Simulation summary

compound	space group	functional	elastic Debye temperature [K]
GeSn4C	Cm	HSE06 hybrid DFT	281.4
monoclinic cesium rubidium potassium fluoride (Cs2RbKF4)	P2/m	HSE12s	206.5
tetragonal Mg-Ti-Ga compound MgTiGa2	P4/mmm	DFT (PBEsol)	453.4
hexagonal O1 S2 W1	P6/mmm	DFT-LDA	430.8
orthorhombic Ca-Y-Lu-Co compound Ca3YLu2Co6	Cmmm	DFT (PBEsol)	298.2
tetragonal ordered ZnSe0.4Te0.6	I-4m2	DFT (PBEsol)	240.5
triclinic Cl3 F1 Rb1 Sb1	P1	HSE06 hybrid DFT	107.7
Ba2SrB2O6	R-3m	DFT-LDA	361.8
CaGeTe2	R-3m	DFT (PBEsol)	254.9
GeSi7	Cmm2	PET-OMAD-S (machine-learned potential)	444.6
tetragonal Ca-Ti-Ni compound CaTiNi2	P4/mmm	DFT (PBEsol)	364.2
orthorhombic Ba-Sr-Pd compound Ba2Sr3Pd	Immm	DFT (PBEsol)	140.5